Simulation summary

ZrInNaF$_6$ in P312
functional: r²SCAN
lowest ω$_{opt}$(Γ) (< 0 if imaginary): 48.89 cm-1
orientationally averaged electronic relative permittivity ε$_r$,∞: 2.365
zero-frequency electronic refractive index (directional average): 1.538
birefringence Δn (n$_e$ − n$_o$): 0.018

Zn$_4$SiGeO$_8$ in F$\bar{4}$3m
functional: PET-MAD-S 1.6 (machine-learned potential)
lowest ω$_{opt}$(Γ) (< 0 if imaginary): 94.30 cm-1
mean κ$_{lat}$ (T = 300 K): 8.428 W m-1 K-1
Tr(κ$_L$)/3 at room temperature with zero isotopic mass variance: 8.571 W m-1 K-1

Zn$_3$Be$_2$Se$_4$Te in R3m, -3% biaxial strain in the (11-20) plane, other dimensions held
functional: r²SCAN
lowest ω$_{opt}$(Γ) (< 0 if imaginary): 39.03 cm-1

alpha-Ti in P63/mmc, -1% uniaxial strain along [11-20]
functional: MEAM (force field)
lowest ω$_{opt}$(Γ) (< 0 if imaginary): 168.8 cm-1

Sn$_3$NO$_4$F$_3$ in R3
functional: SevenNet-0 (machine-learned potential)
lowest ω$_{opt}$(Γ) (< 0 if imaginary): 57.41 cm-1

PdTa$_6$Sb in Pm$\bar{3}$
functional: GGA-PBEsol
lowest ω$_{opt}$(Γ) (< 0 if imaginary): 42.18 cm-1

Cd$_2$SSe in I4$_1$/amd, at 2 GPa
functional: GGA-PBEsol
lowest ω$_{opt}$(Γ) (< 0 if imaginary): 46.07 cm-1

Ni$_5$Ta in F$\bar{4}$3m, +1.2% uniaxial strain along [111]
functional: EAM (force field)
lowest ω$_{opt}$(Γ) (< 0 if imaginary): -27.83 cm-1

barium zirconium sulfide (BaZrS$_3$) in C2/m
functional: GGA-PBEsol
lowest ω$_{opt}$(Γ) (< 0 if imaginary): 22.28 cm-1

Ba$_2$STe in R3m
functional: GGA-PBEsol
lowest ω$_{opt}$(Γ) (< 0 if imaginary): 17.20 cm-1

In4Al2AsPSb4 in C2, at 3 GPa
functional: HSE
lowest ω$_{opt}$(Γ) (< 0 if imaginary): 38.64 cm-1

In$_2$TaTi$_3$ in P4/mmm
functional: r²SCAN
lowest ω$_{opt}$(Γ) (< 0 if imaginary): 94.82 cm-1